Calculated properties

According to HSE06 ΔSCF on r2SCAN+rVV10 geometries, an N atom (in C9H17N2Zr; bonded to 2 C and Zr, and to Ga of the surface) of the adsorbed product of the step O-H* + ZrCp(NMe2)3 → O-Zr(C5H5)(NMe2)2* + HNMe2 on hydroxylated β-Ga2O3(010) (5.8 terminal OH/nm², 5.8 bridging OH/nm²) (at a coverage of 0.73/nm²) (remark: not checked against measurements; the product may have lower forms) has a ΔBE N 1s vs. isolated ZrCp(NMe2)3 molecule (N bonded to 2 C and Zr, 3-atom average) of 0.14 eV.
According to LC-ωPBE-D3(BJ)/SMD//B3LYP-D4, the aqueous oxidation of the Si-Si bond of SiF-Si at a corner of a ten-atom cage cut from silicon and capped with H, as on a (111) face (a cluster model of silicon) by H2SO5 (3 additional explicit water molecules, 1 M preassociated etchant, single-step oxidation) (remark: this method missed its lab check) has a G(reactant complex) − G(separated reactants) at 25 °C of 22.4 kJ mol⁻¹, a ΔG‡ relative to separated reactants for 2 Si-O bonds forming, Si-Si bond breaking, O-O bond breaking and 2 H transfers, 25 °C of 128.1 kJ mol⁻¹ and a Gibbs energy ΔG of the post-reactive complex relative to the reactants at infinite separation (25 °C) of -473.1 kJ mol⁻¹.
At the HSE level, interstitial hydrogen near the interfaces of a HfO2/SiO2 bilayer dielectric on Si(110) (0.6 Å on the Si side of interface 1, the top Si(110) face under SiO2, coordinated by 1 Si at charge +1 and by 1 Si at charge -1) (remark: one site in one model; a metastable level; its depth differs with its charge; this method missed its lab check) shows an E_t − E_v (0/-1), Si of 0.56 eV, an E_c − E(0/-1), Si of 0.56 eV, a (0/-1) charge transition level above the VBM of amorphous SiO2 of 4.10 eV, a trap level (0/-1) below E_C of a-SiO2 of 3.37 eV, a (0/-1) charge transition level above the VBM of amorphous HfO2 of 3.42 eV and a trap level (0/-1) below E_C of a-HfO2 of 2.14 eV.
At the DD-PBE0 level, H_i defect in amorphous In-Ga-Zn oxide, cation ratio In:Ga:Zn = 5:1:6 (simulation cell of 162 atoms, sample ID 6, Fermi level at the conduction band bottom, energies vs. ½H2) (remark: a learned potential made the glass; not checked against measurements) shows a lowest defect formation energy over all sites, charge state +1 of -0.72 eV.
At the (RPA+rSE)@PBEsol//r2SCAN+rVV10 level, the reaction HF(g) → HF(surface, split or whole) on pristine rutile GeO2(110) after adsorption of 1.9 HF/nm² (cell area 1.07 nm²) (remark: not checked against measurements; sensitive to the slab's thickness) shows a mean ΔE_rxn from zero up to this coverage of -1.74 eV.
At the GGA-PBEsol level, the band of the antisymmetric Si-Cl stretch of Cl bonded to Si (one mode per cell) at the reacting site before the step O-H* + O-Si(nPr)Cl2* → (O)2Si(nPr)Cl* + HCl (earlier: Si(nPr)Cl3 binds at O-H and loses Cl as HCl) on amorphous SiO2 with 4.1 OH per nm² (1.5 nm² cell) (remark: such values missed their lab check in r2SCAN+rVV10; one small patch, and a learned potential made the glass) shows a harmonic frequency of 568 cm^-1.
According to DD-PBE0 on HSE06 geometries, B on Ga's site next to interstitial Be in wurtzite GaN [P63mc] (charge +1, spin 1/2, about Cs symmetry, nucleus: Be with 3 N at 1.62 to 1.80 Å, 1 B at 1.89 Å and 3 Ga at 2.38 to 2.54 Å, part of the defect, 1.89 Å from the atom with the most spin) (remark: this charge is never the stable one) has an isotropic part of the beryllium-9 hyperfine coupling tensor of 0.36 MHz, a ⁹Be anisotropic hyperfine parameter b (A∥ = a + 2b) of -0.73 MHz, an e²qQ/h (⁹Be) of -1.24 MHz and a site spin magnetisation (Voronoi-cell integration) of 0.024 electrons.
According to ωB97M-V/C-PCM//B3LYP-D4, HF2⁻-mediated Si–Si scission of SiF3-Si(SiH3)2GeH3 (a cluster representing SiGe) in aqueous medium (3 added explicit waters, c(etchant) = 1 mol/L, along the associative path) (remark: this method missed its lab check) has a Gibbs energy ΔG of the post-reactive complex relative to the reactants at infinite separation (25 °C) of -133.6 kJ mol⁻¹.
According to r²SCAN, Ir diffusion via vacancies in titanium [No. 194] (replacing titanium, with a titanium-site vacancy as its partner) has a μ(Ir) in the lowest-energy state of 0 μ_B, a relaxation volume Ω_rel of the lowest-energy state of -12.9 Å^3 and a shortest Ir–Ti interatomic distance in the most stable configuration of 2.63 angstrom.
According to harmonic transition-state theory on RPBE//rev-vdW-DF2, the reaction Si2Cl6* → SiCl2SiCl3* + Cl* on Co/Si-terminated CoSi(100) precovered with 2.6 Me-amd per nm² (1.56 nm² cell, Me-amd: N,N'-dimethylacetamidinate) (remark: the saddle has no imaginary mode on a rigid slab; may be too fast, as any rise to the separated fragments isn't counted; the reactant is unbound in this method, so this means little) has a log10(k_1/s⁻¹), forward step, T = 200 °C of 11.6, a log10(k_1/s⁻¹), forward step, T = 300 °C of 11.8 and a log10(k_1/s⁻¹), forward step, T = 400 °C of 12.0.
At the DD-PBE0 on HSE06 geometries level, the point defect Pt_Ge in germanium (at the measured lattice, charge +1, spin 1/2, about C3v symmetry, nucleus: Ge with 4 Ge at 2.45 Å, 6.14 Å from the atom with the most spin, mean of 3 alike) (remark: sensitive to the k-mesh; rough, as it's sensitive to the k-mesh; the isotropic part lacks core polarization) shows a ⁷³Ge isotropic HF parameter a of -16.4 MHz and an anisotropic ⁷³Ge hyperfine coupling constant b (A∥ = a + 2b) of -1.19 MHz.
At the r2SCAN+rVV10 level, polar orthorhombic (Pca21) Hf0.5Zr0.5O2 with N on 3.12% of the anion sites and compensating vacancies on 1.56% of the O sites ((001) film at 0% biaxial strain, one quasi-random Hf16Zr16O61N2 cell, uniform polarization reversal through the tetragonal structure) (remark: the tetragonal structure is distorted) shows an average anion displacement relative to the cations of 0.535 angstrom and an effective charge per anion over the polarisation reversal path of -1.97 e.
According to PBE0-D3(BJ)//ωB97X-D3(BJ), the gas-phase reaction of copper N,N'-dimethylacetamidinate, Cu(Me-amd), with atomic chlorine to form Cu(CH3NC(CH2)NCH3) and HCl (Me-amd: N,N'-dimethylacetamidinate) (remark: the same calculation in ωB97M-V missed its lab check on activation energies; the saddle lies below the separated products) has an activation enthalpy at 298 K relative to the separated reactants on the doublet surface of -41.6 kJ mol⁻¹.
According to r2SCAN+rVV10//rev-vdW-DF2, 1,3-C6H8 on CH2CHCH2-precovered Ir(111) (2.9 nm⁻²) (1.03 nm² cell, chd: 1,3-cyclohexadiene) (remark: the same calculation in rev-vdW-DF2 missed its lab check on clean surfaces; the layer rearranges into a higher form than its reference, and a lower one may exist) has an adsorption energy E_ads (negative = bound) of -2.22 eV and a change in adsorption energy relative to the clean surface (positive = weaker binding) of 0.74 eV.
According to r²SCAN, an As vacancy near the interface of pseudomorphic Al0.25Ga0.75As on GaAs(001) (7.8 Å from interface 2 on the Al0.25Ga0.75As side, at a site with 1 Al and 3 Ga nearest neighbours) (remark: one site in one model; not converged with the cell's size; the same calculation in HSE06 missed its lab check) has an effective correlation energy U (negative for negative-U behavior), charge state -1 of 0.44 eV and an effective correlation energy U (negative for negative-U behavior), charge state -2 of -0.02 eV.
According to HSE, V_O + N near the interface of a-ZrO2 on a-Al2O3 (0.1 Å into the a-Al2O3 from interface 1) (remark: one site in one model; a metastable level; the glass itself may hold the carrier; this method missed its lab check) has a (+3/+2) charge transition level above the VBM of amorphous ZrO2 of 0.88 eV.
At the HISS level, an O vacancy near the interface of HfO2 on GaN(0001) (3.0 Å into the amorphous HfO2 from interface 1, the Ga face, (0001), of GaN against HfO2, at a site bonded to 3 Hf) (remark: one site in one model; shallow levels aren't counted; the defect moves or rebonds away from this site; a lower structure may be missing) shows a stable charge state across the GaN band gap of 2 e.
At the rev-vdW-DF2 level, Al(CH3)2 adsorbed at Al/Ni-terminated NiAl(110) with 3.0 nm⁻² of pre-adsorbed Me-amd (1.64 nm² cell, Me-amd: N,N'-dimethylacetamidinate) shows a net charge of the adsorbed species by Bader analysis of 0.58 e, a change in work function due to adsorption of 0.11 eV and a wavenumber of the stiffest harmonic adsorbate mode of 3033 cm^-1.
According to r2SCAN ΔSCF, an O atom (of a hydroxyl; neighbours Ga at 2.06 Å (which has 6 O), Ga at 2.08 Å (4 O), In at 2.23 Å (6 O); H at 1.034 Å; 1.03 Å from the defect) at interstitial H (charge -1; as a hydroxyl; nearest metals In at 2.5 Å, In at 2.5 Å, Ga at 2.5 Å, Ga at 2.6 Å and In at 2.6 Å) in In-Ga-O in the amorphous phase (In:Ga at. ratio 1:2) (remark: a learned potential made the glass; metals trap two of the electrons, and in HSE06 such forms are almost never as stable as charge +1; without the cell's charged background, about 0.2 eV higher per unit of positive charge) has an O 1s core-level binding energy shift relative to the O average in the defect-free film of 0.30 eV.
According to optB86b-vdW, polar monolayer CuBiP2S6 carrying a H-MoTe2 monolayer on top (√3×√3 on 1×1 cells, rotated by 30°, the polar layer strained to fit, as the polar layer's dipole switches from away from H-MoTe2 to toward it) (remark: not checked against measurements; sensitive to the choice of valence shells) has a change in areal energy density of -0.92 meV/Å².
At the r2SCAN-D4/SMD//B3LYP-D4 level, aqueous-phase Si–C bond cleavage by H2O in a Si(OH)3-CH3 cluster model of low-k organosilicate glass (no additional explicit H2O molecules, 1 mol/L etchant, direct route without an adduct) (remark: this method missed its lab check; the change with temperature is unreliable) shows a base-10 logarithm of the per-bond Eyring rate (s⁻¹) in neat water at 80 °C of -16.5 and a base-10 logarithm of the per-bond Eyring rate (s⁻¹) in neat water at 160 °C of -12.1.
At the CCSD(T)//ωB97X-D3(BJ) level, the gas-phase dissociative electron attachment e⁻ + ScCl2(NEt2) → ScCl2⁻ + NEt2 (remark: not checked against measurements; spin-contaminated) shows a thermodynamic threshold energy at 0 K of 2.63 eV.
At the GGA-PBEsol level, wurtzite AlN alloyed with Be and Si at 16.7% and 16.7% of the cation sites, respectively (stress-free, single Al32Be8Si8N48 special quasirandom structure, collective polarization reversal through the hexagonal-BN-like intermediate) (remark: the same calculation in r2SCAN+rVV10 missed its lab check; real films switch at far lower fields) shows an intrinsic coercive field for forward switching, from the steepest slope of the energy path of 31.3 MV/cm and an intrinsic switching field from the maximum slope of the energy path, backward of 31.6 MV/cm.
At the RPBE on rescaled r2SCAN geometries level, hydrogen trapped by the silicon vacancy in titanium silicon carbide [No. 194] (remark: not checked against measurements) shows a common logarithm of the vacancy content per matrix atom that puts half of the H in H–vacancy complexes at 100 °C of -14.4, a common logarithm of the vacancy content per matrix atom that puts half of the H in H–vacancy complexes at 400 °C of -8.1 and a common logarithm of the vacancy content per matrix atom that puts half of the H in H–vacancy complexes at 800 °C of -5.1.
At the RPBE ΔSCF on r2SCAN+rVV10 geometries level, an O atom (in CH2O; bonded to C, and to 2 Rh of the surface) of the adsorbed product of the step OMe* → H2C=O* + H* (earlier: OMe is adsorbed alone) on bare Rh(111) (coverage 1.01 per nm²) (remark: not checked against measurements; the product may have lower forms) shows a core-level O 1s binding-energy shift (relative to O bonded to H and C in gaseous MeOH, after adding the adsorbate-free surface's work function) of -3.56 eV.
At the r2SCAN+rVV10 level, the point defect As_Ga in AlGaSb2 [No. 115] (ordered alloy) shows a Q_Bader(As), q = +2 of -0.33 e, a Q_Bader(As), q = +1 of -0.23 e and a Q_Bader(As), q = 0 of -0.13 e.
At the PBE0-D3(BJ)//ωB97X-D3(BJ) level, the gas-phase protolysis TiFI3 + HI → TiI4 + HF (remark: the same calculation in ωB97M-V missed its lab check on transition metals' reaction enthalpies) shows a reaction enthalpy ΔH_r (298 K) of 23.5 kJ mol⁻¹.
At the DFT-LDA level, an antiparallel CdCl2/SnSe2 heterobilayer with AbC AcB stacking (CdCl2 on top) (stacking written from the bottom layer up, anion sites capitalized, lattice mismatch fully accommodated by strain) (remark: not checked against measurements) shows a computed E_gap of 0.7 eV.
At the HSE06 on r2SCAN geometries level, bulk AlAs (F-43m) in which 1.56% of the arsenic sites are occupied by selenium (impurity density 3.4×10²⁰ cm⁻³) (neutral dopants arranged periodically, fixed undoped r2SCAN cell, without spin-orbit interaction) (remark: this method missed its lab check) shows a height of the Fermi level above the valence band top of 2.288 eV, an optical (conductivity) effective mass of electrons of 0.363 m_0 and an unscreened plasma frequency of 1.14 eV.
At the rev-vdW-DF2 level, the band of the Hf-O stretch of O bonded to Hf and In (mixed with the In-O stretch of O bonded to Hf and In; one mode per cell) at the reacting site after the step O-H* + O-HfCl3* → (O)2HfCl2* + HCl (earlier: HfCl4 binds at O-H and loses Cl as HCl) on amorphous InGaZnO4 surface with 6.9 OH groups per nm² (simulation cell of 1.2 nm²) (remark: such values missed their lab check in r2SCAN+rVV10; one small patch, and a learned potential made the glass; the product may have lower forms) shows a harmonic frequency of 841 cm^-1.
At the r2SCAN+rVV10 level, the reaction Hf* + CO(g) → Hf(CO)* at a top Hf atom (originally bonded to 6 F; already out on the surface, 6.3 Å from its lattice site) on m-HfO2(-111) fluorinated to 18.3 F per nm² (on a reconstructed surface, cell area 1.31 nm²) (remark: not checked against measurements; a state may be metastable; the surface has many rebuilt forms, and lower ones may exist; the surface is metastable, as it has a lower form) shows an energy change on ligand uptake of -0.64 eV.
At the r²SCAN level, an O atom (bonded to 2 In, 1 Ga and 1 Zn; 3.41 Å from the defect) at interstitial H (charge -1; as H on metal; nearest metals In at 1.8 Å, In at 1.9 Å, In at 3.1 Å, In at 3.3 Å and Ga at 3.4 Å) in amorphous 3:1:1 indium-gallium-zinc oxide (remark: not checked against measurements; a learned potential made the glass; usually not the lowest form at this charge; without the cell's charged background, about 0.2 eV higher per unit of positive charge; with the core hole its sign may differ) shows an initial-state contribution to the O 1s binding energy shift from the average over O atoms in the defect-free film of 0.36 eV and a defect-induced initial-state shift in the O 1s binding energy of the same atom of -0.07 eV.